{"formula": "ordered In0.75Ga0.25Sb", "sg": "P-43m, No. 215", "xc": "PBE", "volume [Å³ per atom]": 34.8}
{"formula": "MgZnGe2O6", "sg": "R3, No. 146", "xc": "PBE", "mean electron effective mass [electron masses]": 0.28}
{"formula": "SnSi2Ge3", "sg": "I-4m2", "case": "+2% biaxial strain in the (001) plane", "xc": "PET-OMat-S (machine-learned potential)", "lowest optical phonon at the zone centre (negative if imaginary) [cm⁻¹]": 61.88}
{"formula": "WMoSe4", "case": "sheet", "xc": "SCAN", "ionization potential [eV]": 5.39}